Q: What does PET-OMat-S (machine-learned potential) give for tetragonal FeMnO6Sr2 (P4/mmm, tetragonal)?
A: The shear modulus (Hill average) is 83.30 GPa, the Young's modulus (Hill average) is 204.1 GPa, the elastic constant C11 is 239.5 GPa, the elastic constant C12 is 63.57 GPa, the elastic constant C13 is 67.85 GPa and the elastic constant C33 is 234.7 GPa.

Q: What does MACE-MPA-0 (machine-learned potential) give for Mn6Zn2CSe (P4/mmm)?
A: The elastic constant C44 is 10.12 GPa and the Poisson's ratio (Hill average) is 0.335.